- the aqueous cleavage of the Si-O bond of Si(OSiH3)(OH)F-OSiH3 (a cluster model of SiO2) by H2F3⁻, 3 further explicit waters, etchant at 1 mol/L, associative path: ωB97M-V/C-PCM//B3LYP-D4 (remark: this method missed its lab check) Δ‡G at 25 °C (greatest increase from the reactants or any preceding local minimum) 40.1 kJ mol⁻¹, log₁₀(k_TST/s⁻¹) per bond (25 °C, [etchant] = 1 M) 5.8
- α-Al2O3, vanadium incorporated on the Al sublattice, charge +1, spin 1/2, about C1 symmetry, nucleus: V with 6 O at 1.80 to 2.00 Å, part of the defect and with the most spin: PBEsol on HSE06 geometries (remark: transition-metal guests' couplings missed their lab check; the orbital term is left out, and may be large) A_iso(⁵¹V) -113 MHz, dipolar ⁵¹V hyperfine coupling T (A∥ = a_iso + 2T) -103 MHz
- C on Ga's site with added H near the interface of Al2O3 on GaN(0001), distance from interface 1 1.3 Å, within GaN, (0001) Ga-face in contact with Al2O3: r2SCAN meta-GGA (remark: one site in one model; a metastable level in HSE06; the passivant doesn't stay bonded at the defect; the same calculation in HSE06 missed its lab check) Fermi level position above the GaN VBM where the stable charge state changes between +1 and 0 0.62 eV
- in-plane migration of the substitutional S plus Ir-site vacancy pair along the Σ3 (112)[1-10] symmetric tilt boundary of IrAl with the CsCl structure: r2SCAN meta-GGA (remark: not checked against measurements; a path might leave an antisite behind; a lower path may exist) diffusion barrier along [11-1] 4.83 eV, excess migration barrier over bulk for the easiest direction -0.60 eV, migration barrier in the easiest direction minus the bulk's, plus the segregation energy -1.77 eV